Simulation summary

compound	symmetry	system	method	remark	result
amorphous Al2O3 on amorphous SiO2	-	O atom (bonded to 3 Al at 1.74 to 1.84 Å; 2.1 Å from the defect's centre; 1.8 Å into the amorphous Al2O3 from the interface) at an O vacancy (charge 0; 0.5 Å into the amorphous Al2O3 from the interface) in a stack	hybrid DFT (HSE06)	one small model of the interface	q<sub>IAO</sub>(O) in the ground state -0.91 e
monoclinic HfO2	P21/c	Mg on Hf's site next to Nb on Hf's site, charge 0, spin 1/2, about C1 symmetry, nucleus: O with 3 Hf at 2.03 to 2.16 Å, 2.88 Å from the atom with the most spin	hybrid DFT (HSE06)	this charge is never the stable one	smallest-magnitude principal value of the ¹⁷O hyperfine tensor 0.20 MHz; ¹⁷O HFC principal value A<sub>ii</sub> (second largest in magnitude) 0.54 MHz; principal component of A(¹⁷O) with the largest absolute value -14.6 MHz; core spin-polarisation contribution to A<sub>iso</sub>(¹⁷O) 4.07 MHz
water attack on SiH(GeH<sub>3</sub>)(OH)–H (molecular model of SiGe) with Si–H bond scission in the aqueous phase	-	3 further explicit waters, in pure water, associative path	ωB97M-V/SMD//B3LYP-D4	this method missed its lab check	gas-phase electronic contribution to the activation free energy at 25 °C 52.9 kJ mol⁻¹; continuum solvation component of the Gibbs free energy barrier at 25 °C 10.9 kJ mol⁻¹; ZPE contribution to ΔG‡ at 25 °C -0.6 kJ mol⁻¹; thermal enthalpy correction to ΔG‡ (excluding ZPE) at 25 °C -3.9 kJ mol⁻¹; ΔG‡ − ΔH‡ at 25 °C (entropic term, −TΔS‡) 48.8 kJ mol⁻¹
amorphous multicomponent oxide with In, Ga and Zn cations in a mole ratio of 2:1:3	-	36 Zn atoms, defect-free, quenched sample 6	LAK on r²SCAN geometries	such values missed their lab check; a learned potential made the glass	average absolute nuclear quadrupole coupling constant C_Q of ⁶⁷Zn across all sites 21.7 MHz; mean absolute value of C_Q (e²qQ/h) for ⁶⁷Zn in the 26 ZnO4 polyhedra 22.4 MHz; mean absolute value of C_Q (e²qQ/h) for ⁶⁷Zn in the 10 ZnO5 polyhedra 19.8 MHz
amorphous multicomponent oxide with In, Ga and Zn cations in a mole ratio of 3:2:1	-	O atom (neighbours Ga at 1.80 Å (which has 4 O), In at 2.10 Å (5 O), In at 2.16 Å (6 O)), defect-free, quenched sample 6	r²SCAN ΔSCF	not checked against measurements; a learned potential made the glass	O 1s XPS binding energy shift vs. the mean over O atoms in the defect-free film 0.18 eV
Al vacancy near the pseudomorphic Al<sub>0.5</sub>Ga<sub>0.5</sub>N/GaN(0001) interface	-	1.6 Å into the Al0.5Ga0.5N from interface 1, the Ga face, (0001), of GaN against Al0.5Ga0.5N, at a site bonded to 4 N	TASK	one site in one model; the defect moves or rebonds away from this site; the same calculation in HSE06 missed its lab check	thermodynamic charge transition level ε(+3/0) referenced to the GaN valence band maximum 0.15 eV
the reaction Rh(acac)(cod)* → Rh(CH3C(O)CHC(CH2)O)(cod)* + H* on Rh(211) precovered with 4.5 Si per nm²	-	1.78 nm² cell, acac: acetylacetonate, cod: 1,5-cyclooctadiene	rev-vdW-DF2	this method missed its lab check on clean surfaces' barriers	activation energy from the adsorbed reactant 0.64 eV; E<sub>TS</sub> relative to the gas-phase reactant -2.55 eV
AlN:As (P63mc, [As] = 1.3×10²¹ cm⁻³, 2.78% of N sites)	-	periodic array of neutral dopants, at the undoped r2SCAN lattice, no spin-orbit coupling	HSE06 on r²SCAN geometries	not checked against measurements	rms electron–impurity matrix element times supercell volume at momentum transfer 0.63 Å⁻¹, 0.80 eV from the band edge 68 eV Å³